Cs₂PaOBr₅ (I4mm) by r2SCAN+rVV10 → principal EFG component V_zz at the Cs site 1.96 ×10²¹ V/m², EFG asymmetry (Cs) 0.07, absolute value of eQV_zz/h at the cesium nucleus 0.163 MHz, max. NQR freq. (Cs) 0.035 MHz, principal EFG component V_zz at the Pa site 6.24 ×10²¹ V/m², EFG asymmetry (Pa) 0.00